r2SCAN meta-GGA run on Cu (space group Fm-3m), Ti-B pair (Ti on Cu's site and interstitial B), 108-site supercell, 4.09 Å apart, sharing 1 host neighbour, B beside 6 Cu (remark: not checked against measurements; the lone B has another site of nearly the same energy) finished: E_bind (> 0 attractive, < 0 repulsive) = -0.016 eV